DFT results

HISS + one-dimensional multiphonon theory with HSE06 coupling run on indium gallium zinc oxide (InGaZnO4) (P2/m), Os incorporated on the Ga sublattice (OsGa), ordered cations, spin moment of 2 μB in the +1 charge state and 3 μB in the 0 charge state (remark: a lower electronic state was found; other routes probably dominate; near or past the s-wave limit, so it only shows fast capture; such values missed their lab check badly, and real capture can be far faster) finished: σn(T = 300 K) for direct multiphonon capture of an electron at a defect of charge +1 = 9.9e-14 cm²
hybrid DFT (HSE06) run on gallium arsenide (GaAs), B incorporated on the Ga sublattice adjacent to H in an interstitial position (B_Ga–H_i), ground-state structure at each charge state q finished: hydrostatic strain-induced shift in formation energy for charge state q = 0 at ΔV/V = -1.5% = -49 meV, hydrostatic strain-induced shift in formation energy for charge state q = 0 at ΔV/V = +1.5% = 45 meV, strain-induced change in formation energy of the defect in charge state 0, most favourable orientation, (001) biaxial strain of -2% = -86 meV, strain-induced change in formation energy of the defect in charge state 0, most favourable orientation, (001) biaxial strain of +2% = 60 meV, change in defect formation energy at -1% strain under uniaxial stress along [110] for charge state 0, most favorable orientation = -59 meV, change in defect formation energy at +1% strain under uniaxial stress along [110] for charge state 0, most favorable orientation = -25 meV
rev-vdW-DF2 run on HCl adsorbed on bare Ta(110), coverage 0.81 per nm², intact (remark: at best metastable, as a reacted form is lower in r2SCAN+rVV10) finished: shortest bond from adsorbate Cl to surface Ta = 2.78 Å
harmonic transition-state theory on RPBE//rev-vdW-DF2 run on reaction Mo(CH3NCH2)(N(CH3)2)3* → Mo(N(CH3)2)3* + CH3NCH2* on Mo(111) finished: log10 of the forward rate constant in s⁻¹ at 200 °C = 13.0, log10 of the forward rate constant in s⁻¹ at 300 °C = 13.1, log10 of the forward rate constant in s⁻¹ at 400 °C = 13.1, log10 of the reverse rate coefficient in s⁻¹ per surface site at 300 °C, for unit coverages of the reacting species = -12.6
hybrid DFT (HSE06) run on zinc-blende BAs, missing B atom adjacent to H in an interstitial position (V_B–H_i), ground-state structure at each charge state q (remark: not checked against measurements) finished: (0/−) acceptor level above the valence band = 0.65 eV, pressure derivative of the (0/-1) level position above the valence-band maximum = -11 meV/GPa, shift per unit pressure of the (0/-1) trap depth measured from the conduction band edge, EC − ET = 4 meV/GPa
PBE0-D3(BJ)//ωB97X-D3(BJ) run on gas-phase ion-pair formation e⁻ + SiMeI2 → SiI2⁻ + CH3⁺ + e⁻ (remark: not checked against measurements) finished: reaction threshold energy from thermochemistry at 0 K = 10.36 eV
r²SCAN on r²SCAN+rVV10 geometries run on AlN(10-10), with one NH2 on each top Al and one H on each top N, C atom (in C6H18HfN3; bonded to 3 H and N; one of 6 alike) of the adsorbed product of the step N-H* + Hf(NMe2)4 → N-Hf(NMe2)3* + HNMe2, coverage 1.08 per nm² (remark: the product may have lower forms) finished: Q_Bader of C (ground state) = 0.43 e, QTAIM charge of C in the presence of the core hole, including the hole's charge = -0.76 e, Bader electrons gained by the adsorbate upon core-hole creation (overestimates the charge transfer) = 0.12, max–min spread in initial-state C 1s chemical shifts among like atoms = 0.55 eV
DFT (r2SCAN) run on gallium nitride (GaN), F incorporated on the N sublattice (FN), charge state 0 finished: Bader charge of one Ga atom 2.8 Å from the defect center (higher value of the 2 types at that distance) = 1.63 e, Bader charge of one N atom 2.9 Å from the defect center = -1.61 e, Bader charge of one N atom 3.0 Å from the defect center = -1.61 e, Bader charge of one Ga atom 3.1 Å from the defect center = 1.62 e, Bader charge of one Ga atom 3.2 Å from the defect center = 1.61 e, Bader charge of one Ga atom 3.3 Å from the defect center = 1.62 e
a collision-limit estimate on ωB97M-V//PBE0-D3(BJ) run on gas-phase reaction Cr(C6H6)2 → Cr(C6H6) + C6H6 (remark: not checked against measurements; unsure, as CCSD(T) disagrees) finished: log10 k∞ (s⁻¹), upper bound, 200 °C = -4.0, log10 k∞ (s⁻¹), upper bound, 300 °C = 0.5, log10 k∞ (s⁻¹), upper bound, 400 °C = 3.7
optB88-vdW//r²SCAN+rVV10 run on bare W(110), reaction SiMe2(nOct)(NMe2) → C12H28NSi* + H* (by C-H scission; SiMe2(nOct)(NMe2) = (dimethylamino)dimethyl(octyl)silane), 1.48 nm² cell (remark: r2SCAN+rVV10 missed its lab check on barriers; crowded by its periodic images) finished: activation energy Ea referenced to the adsorbed state = 0.42 eV, transition-state energy relative to the separated reactants = -1.64 eV
HSE06 on r²SCAN geometries run on amorphous indium gallium zinc oxide with an atomic ratio of In:Ga:Zn = 4:1:1, O atom (bonded to 4 In at 2.13 to 2.28 Å) (the higher in coupling of 2 such), quenched structure 2, no defects (remark: such values missed their lab check; a learned potential made the glass) finished: oxygen-17 quadrupolar coupling C_Q = 1.53 MHz
optB88-vdW//r²SCAN+rVV10 run on clean TiN(100), reaction [C4H9S]* + WF6 → F* + [C4H9S]WF5 at a full inhibitor layer of butanethiol (bound by BuSH → C4H9S* + ½ H2; 5.6 per nm²), less one molecule per cell,, simulation cell cross-section 1.78 nm² (remark: not checked against measurements; an unconfirmed saddle; the reference layer relaxed to a lower form) finished: transition-state energy relative to the separated reactants = -0.12 eV, activation energy Ea referenced to the adsorbed state = 0.56 eV